Computed values

r²SCAN run on CeNCl (P4/nmm) finished: zz component of the Ce electric-field-gradient tensor in its principal axis system = 11.1 ×10²¹ V/m², ηQ(Ce) = 0.00, zz component of the N electric-field-gradient tensor in its principal axis system = 0.34 ×10²¹ V/m², ηQ(N) = 0.00, absolute value of the nuclear quadrupole coupling constant of nitrogen = 0.169 MHz, highest pure quadrupole resonance frequency of nitrogen = 0.127 MHz